Calculated properties

| Compound | Symmetry | System | Method | Remark | Result |
|---|---|---|---|---|---|
| YH₃ | Pmmn | - | DFT (r2SCAN) | - | electron effective mass 0.46 m0 |
| NiBeZn2S4 | I-42m | - | hybrid DFT (HSE06) | - | theoretical electronic band gap 0.00 eV |
| HgCa₂O₃ | Immm | - | BLYP | - | bulk modulus B_0 96 GPa |
| Fe₇Ge | I4/mmm | - | DFT-PBEsol | - | N(E) within ~0.2 eV of E_F 0.877 states/eV per atom; spin polarisation near the Fermi level -11.08 %; largest single-site spin moment (m_max) 2.378 μB |
| Al₄Ru₅Ti | P4/mmm | - | PET-OMat-S (machine-learned potential) | - | cell volume per atom 13.8 A^3/atom |
| AlBP₂ | R3m | - | DFT (r2SCAN) | - | ρ 2.598 g/cm3; average nearest-neighbor distance ⟨d_NN⟩ 2.097 Å; lattice parameter along the a axis 3.527 Å; c-axis length 35.50 Å; mean radius of the first coordination shell around the phosphorus site 2.168 Å |
| tetragonal scheelite VBiO₄ | - | - | DFT (r2SCAN) | - | median of the energy distribution of optical transitions 5.907 eV |
| InAgSeTe | R3m | +1.2% biaxial strain in the (0001) plane | LAK | doubtful | average Fermi velocity 3.221 10⁵ m/s |